Calculated properties

Pd5Ag4Au (space group P4/mmm) was studied in r²SCAN, where its Ag–Ag nearest-neighbor distance equals 2.82 Å, its Au–Au nearest-neighbor distance equals 2.82 Å and its Pd–Pd nearest-neighbor distance equals 2.82 Å.
Y5In2Te2 (space group Cmce) was studied in r²SCAN+rVV10, where its In–In nearest-neighbor distance equals 2.94 Å, its minimum yttrium–indium bond distance d_min equals 3.12 Å and its minimum yttrium–tellurium bond distance d_min equals 3.14 Å.
BiIrS (space group P21/c) was studied in r²SCAN, where its minimum iridium–sulfur bond distance d_min equals 2.41 Å and its minimum bismuth–sulfur bond distance d_min equals 2.66 Å.
YRhGa6 (space group P4/mmm) was studied in r²SCAN, where its Ga–Ga nearest-neighbor distance equals 2.39 Å, its minimum rhodium–gallium bond distance d_min equals 2.52 Å and its minimum yttrium–gallium bond distance d_min equals 3.19 Å.